{"formula": "LiCuTe", "sg": "F-43m", "case": "(110) face", "xc": "r2SCAN meta-GGA", "surface energy γ [J/m2]": 0.5}
{"formula": "Heusler Co₂MnSn", "case": "(311) face", "xc": "r2SCAN meta-GGA", "surface energy γ [J/m2]": 1.7}
{"formula": "Sn₄PS₂Cl", "sg": "C2", "case": "(221) face", "xc": "r2SCAN+rVV10", "surface energy γ [J/m2]": 0.3}
{"formula": "TiMoRu₂", "sg": "Fm-3m", "case": "(111) face", "xc": "DFT (PBEsol)", "surface energy γ [J/m2]": 2.4}
{"formula": "pyrochlore-type Sc₂Si₂O₇", "case": "(110) face", "xc": "r2SCAN+rVV10", "surface energy γ [J/m2]": 1.6}
{"formula": "VRuB₄", "sg": "Pmmn", "case": "(011) face", "xc": "r2SCAN meta-GGA", "surface energy γ [J/m2]": 2.9}
{"formula": "KBiF₄", "sg": "Pnma", "case": "(001) face", "xc": "r2SCAN meta-GGA", "surface energy γ [J/m2]": 0.4}
{"formula": "BeSnP2", "sg": "I-42d", "case": "(213) surface", "xc": "r2SCAN meta-GGA", "remark": "may be polar", "surface energy γ [J/m2]": 1.1}
{"formula": "K₃As₄OBr₂Cl₄F₇", "sg": "P1", "case": "(010) face", "xc": "r2SCAN meta-GGA", "surface energy γ [J/m2]": 0.1}
{"formula": "Cr2N", "sg": "P21/c", "case": "(11-2) surface", "xc": "r2SCAN meta-GGA", "surface energy γ [J/m2]": 1.9}
{"formula": "NiGa2", "sg": "Fm-3m", "case": "(331) surface, no spin", "xc": "DFT (PBEsol)", "surface energy γ [J/m2]": 1.4}
{"formula": "NdNiGe₃", "sg": "Cmmm", "case": "(131) face, no spin", "xc": "r2SCAN meta-GGA", "surface energy γ [J/m2]": 1.1}
{"formula": "HgS", "sg": "Pnma", "case": "(011) surface", "xc": "r2SCAN+D4", "surface energy γ [J/m2]": 0.3}
{"formula": "Mg₄P₆N₁₂Te", "sg": "P6₃mc", "case": "(11-20) face", "xc": "r2SCAN meta-GGA", "remark": "may be polar", "surface energy γ [J/m2]": 1.2}
{"formula": "Sr₆Sn₂NH", "sg": "Fm-3m", "case": "(331) face", "xc": "r2SCAN meta-GGA", "remark": "may be polar", "surface energy γ [J/m2]": 0.8}
{"formula": "Li5Cd4SnSb3", "sg": "P-42m", "case": "(101) surface", "xc": "r2SCAN meta-GGA", "surface energy γ [J/m2]": 0.5}
{"formula": "Ca3YPd4", "sg": "Im-3m", "case": "(110) surface", "xc": "r2SCAN meta-GGA", "surface energy γ [J/m2]": 0.8}
{"formula": "CoNiBe₂", "sg": "P4/mmm", "case": "(102) face, no spin", "xc": "r2SCAN meta-GGA", "surface energy γ [J/m2]": 3.0}
{"formula": "PdPtS₂", "sg": "Pmmm", "case": "(101) face", "xc": "r2SCAN meta-GGA", "surface energy γ [J/m2]": 0.7}
{"formula": "TaNiB₂", "sg": "Pnma", "case": "(100) face, no spin", "xc": "r2SCAN meta-GGA", "surface energy γ [J/m2]": 3.2}
{"formula": "Ir₆Zn₂B", "sg": "Fm-3m", "case": "(111) face", "xc": "r2SCAN meta-GGA", "surface energy γ [J/m2]": 2.1}
{"formula": "InTaO3", "sg": "Fd-3m", "case": "(210) surface", "xc": "r2SCAN meta-GGA", "surface energy γ [J/m2]": 1.0}
{"formula": "Ba₄Pb₃Ti₄Nb₄O₂₄", "sg": "P-42m", "case": "(201) face", "xc": "r2SCAN meta-GGA", "surface energy γ [J/m2]": 1.0}
{"formula": "ZrTi3N3", "sg": "C2/m", "case": "(101) surface", "xc": "r2SCAN meta-GGA", "surface energy γ [J/m2]": 1.9}